First-principles data

Lu2TaN3O in Immm was studied in DFT-r2SCAN, where its conduction-band effective mass equals 0.24 m₀.

Within HISS, urea (CH4N2O) in P-421m, #113 (2 GPa) is found to have a conduction-band effective mass of 0.80 m₀.

As measured, NbS2 (phase not stated) has a formation enthalpy of -356 kJ/mol, or -1.23 eV/atom (298.15 K). Within PET-OMAD-S (machine-learned potential), NbS2 in R3m (remark: doubtful: it includes the strain energy of another functional's geometry) is found to have a ΔHf of -1.1 eV/atom.

Within DFT-HSE06, calcite-type aluminum orthoborate is found to have an energy at which optical absorption first reaches 10 per micrometre of 9.251 eV, a reflectance at 589 nm of 6.375 %, a refractive index at 589 nm of 1.675 and a k at 589 nm of 0.000.